First-principles data

Task: estimate the AFQMC result for chalcopyrite CuAlS2 (I-42d).
Answer: atomization energy per atom 4.338 eV per atom

Q: What does AFQMC give for AlSb (P42/mnm, tetragonal)?
A: The atomization energy per atom is 3.402 eV per atom.
When AlSb (F-43m) is measured, the cohesive energy is 3.52 eV per atom.

Task: estimate the AFQMC result for CaO2 (Immm, orthorhombic).
Answer: atomization energy per atom 4.593 eV per atom

Task: estimate the AFQMC result for Rb2SiH6 (Fm-3m, cubic).
Answer: atomization energy per atom 2.528 eV per atom

Q: What does AFQMC give for ZnGaAlS4 (I-4)?
A: The atomization energy per atom is 3.936 eV per atom.

Task: estimate the AFQMC result for SrAs2S4 (P1, triclinic).
Answer: atomization energy per atom 3.590 eV per atom

Q: What does AFQMC give for BeC2 (P42/mnm)?
A: The atomization energy per atom is 5.470 eV per atom.

Q: What does AFQMC give for BiSbTe2I2 (Pm, monoclinic)?
A: The atomization energy per atom is 2.488 eV per atom.

Task: estimate the AFQMC result for KGaSbH (R3m, rhombohedral).
Answer: atomization energy per atom 2.636 eV per atom

Q: What does AFQMC give for Li5PTe (P4/mmm, tetragonal)?
A: The atomization energy per atom is 2.905 eV per atom.

Task: estimate the AFQMC result for LiCNS (R3m, rhombohedral).
Answer: atomization energy per atom 4.679 eV per atom

Q: What does AFQMC give for MgCdSSe (R3m, rhombohedral)?
A: The atomization energy per atom is 3.251 eV per atom.

Task: estimate the AFQMC result for Ca3As2 (P-3m1).
Answer: atomization energy per atom 3.505 eV per atom

Q: What does AFQMC give for CsInI2 (R-3m, rhombohedral)?
A: The atomization energy per atom is 2.695 eV per atom.

Task: estimate the AFQMC result for MgSiN2 (R3m).
Answer: atomization energy per atom 4.981 eV per atom

Q: What does AFQMC give for Li2MgCdAs2 (P-4m2, tetragonal)?
A: The atomization energy per atom is 2.701 eV per atom.

Q: What does AFQMC give for Ba2MgB2O6 (R-3m)?
A: The atomization energy per atom is 6.140 eV per atom.

Task: estimate the AFQMC result for In2TeS4 (I4/m, tetragonal).
Answer: atomization energy per atom 3.284 eV per atom

Task: estimate the AFQMC result for HgGaSeI (P3m1).
Answer: atomization energy per atom 2.323 eV per atom

Task: estimate the AFQMC result for KHS (P21/m).
Answer: atomization energy per atom 3.009 eV per atom

Task: estimate the AFQMC result for AgInS2 (P-4m2, tetragonal).
Answer: atomization energy per atom 3.431 eV per atom

Task: estimate the AFQMC result for MgC2 (P42/mnm, tetragonal).
Answer: atomization energy per atom 5.305 eV per atom

Q: What does AFQMC give for ZnS (R-3m, rhombohedral)?
A: The atomization energy per atom is 3.053 eV per atom.
Experimentally, ZnS (sphalerite, F-43m) has a cohesive energy of 3.17 eV per atom.

Task: estimate the AFQMC result for HgPbF6 (R-3, rhombohedral).
Answer: atomization energy per atom 3.004 eV per atom